Computed values

Task: estimate the r2SCAN+U result for Na3Sc3CrO8 (space group R-3m).
Answer: NN Cr–O separation 1.95 Å, NN Sc–O separation 2.09 Å and NN Na–O separation 2.40 Å

Task: estimate the r2SCAN+rVV10 result for trigonal Br₆GeRbSb (space group P312).
Answer: NN Ge–Br separation 2.81 Å, NN Sb–Br separation 2.82 Å and NN Rb–Br separation 3.36 Å

Task: estimate the r²SCAN result for orthorhombic AlFeHf (space group Imma).
Answer: NN Fe–Al separation 2.54 Å, nearest-neighbour spacing d(Fe–Fe) 2.54 Å and NN Hf–Fe separation 2.93 Å

Task: estimate the r²SCAN result for monoclinic BaO₉Sn₃Sr₂ (space group C2).
Answer: NN Sn–O separation 2.05 Å, NN Sr–O separation 2.53 Å and NN Ba–O separation 2.66 Å

Q: What does r²SCAN give for tetragonal ordered Ta₀.₅Nb₀.₅SiSb (space group P4mm)?
A: The nearest-neighbour spacing d(Si–Si) is 2.59 Å, the NN Ta–Si separation is 2.67 Å, the NN Nb–Si separation is 2.68 Å, the NN Nb–Sb separation is 2.84 Å and the NN Ta–Sb separation is 2.84 Å.

Task: estimate the r2SCAN+U result for Mn3(SeO3)3·H2O (space group P-1).
Answer: NN H–O separation 0.97 Å, NN Se–O separation 1.67 Å and NN Mn–O separation 2.07 Å

Task: estimate the r²SCAN result for tetragonal Ag₃Ba₂GeIn₄ (space group P-4m2).
Answer: NN Ag–In separation 2.79 Å, NN In–Ge separation 2.83 Å and NN Ba–In separation 3.64 Å

Task: estimate the r2SCAN+rVV10 result for Na2AgCuBr6 (space group P1).
Answer: NN Cu–Br separation 2.41 Å, NN Ag–Br separation 2.57 Å and NN Na–Br separation 2.86 Å

Q: What does r2SCAN+U+rVV10 give for trigonal AgBr₆MnTl (space group P312)?
A: The NN Mn–Br separation is 2.69 Å, the NN Ag–Br separation is 2.77 Å and the NN Tl–Br separation is 2.82 Å.

Q: What does r²SCAN give for hexagonal B₃Os₂ (space group P6₃/mmc)?
A: The nearest-neighbour spacing d(B–B) is 1.87 Å and the NN Os–B separation is 2.20 Å.

Q: What does r²SCAN give for monoclinic IrSn₂Sr₂ (space group C2/m)?
A: The NN Ir–Sn separation is 2.66 Å, the NN Sr–Ir separation is 3.29 Å and the NN Sr–Sn separation is 3.37 Å.

Q: What does r²SCAN give for cubic Ba₁₇Ca₁₂ (space group I-43m)?
A: The nearest-neighbour spacing d(Ca–Ca) is 3.86 Å, the NN Ba–Ca separation is 4.20 Å and the nearest-neighbour spacing d(Ba–Ba) is 4.23 Å.

Q: What does r2SCAN+rVV10 give for tetragonal La₂NSbSr (space group P4/mmm)?
A: The NN La–N separation is 2.52 Å, the NN Sr–N separation is 2.59 Å and the NN Sr–Sb separation is 3.56 Å.

Q: What does r²SCAN give for ScCu4Si2 (space group R-3m)?
A: The NN Cu–Si separation is 2.32 Å and the NN Sc–Si separation is 2.87 Å.

Q: What does r²SCAN give for orthorhombic Nb₅PdTi₆ (space group Immm)?
A: The NN Ti–Pd separation is 2.75 Å and the NN Ti–Nb separation is 2.76 Å.

Task: estimate the r²SCAN result for orthorhombic Co₅Ga₆Ni (space group Cmmm).
Answer: NN Co–Ga separation 2.47 Å and NN Ni–Ga separation 2.49 Å